Computed values

Task: estimate the HSE06 result for the (10-10) surface of SrPd2Ga [P63/mmc] (3.8 Å film).
Answer: calculated E_gap 0.00 eV

Q: What does r2SCAN give for an Al4Ni3Ti(100) slab [I4/mmm] (9.7 Å film)?
A: The calculated E_gap is 0.00 eV.